Computed values

RaCuO2I in No. 63 / HSE06 hybrid DFT / volume: 25.6 Å³/atom
Y8Th3Co6Cd2 in No. 8 / r2SCAN meta-GGA / volume: 24.1 Å³/atom
ThCr2Si2-type LaCo2Si2 / r2SCAN meta-GGA / shear modulus: 82 GPa / Young's modulus: 201 GPa
NiCrF6 in No. 148 / r2SCAN meta-GGA / calculated least direct gap: 0.50 eV
perovskite YTiO3 / r2SCAN+U / density: 5.28 g/cm³ / energy above competing phases: -42 meV/atom
Ti3O4F4 in No. 5 / r2SCAN+rVV10 / net magnetic moment: 0.00 μB/atom
Sb2OS2 in No. 62 / r2SCAN+D4 / density: 4.46 g/cm³ / energy above competing phases: 78 meV/atom; vs experiment: Sb2OS2 (kermesite, P-1): density 4.68 g/cm³
ZnNiCo3O8 in No. 8 / r2SCAN+U / formation energy: -1.02 eV/atom